Simulation summary

B2 RhAl [Pm-3m], Ni substituting for Rh, 1 in 16 | PBE | unit cell dimension a 2.996 Å | ⟨dNN⟩ (dopant site, 8-fold coordination) 2.569 Å | change in average atomic volume -0.470 %
GeSnO4 [P21/c], (001) surface plane, 5.1 Å thick layer | PBE+D3 | electron affinity 6.25 eV